Calculated properties

An O atom (bonded to 2 In, 1 Ga and 1 Zn at 1.93 to 2.22 Å) in am-InGaZnO₄ (pristine structure from quench run 8) was studied in r2SCAN (remark: such values missed their lab check; a learned potential made the glass), where its quadrupole coupling C_Q of ¹⁷O equals -2.94 MHz and its field-gradient asymmetry η equals 0.59.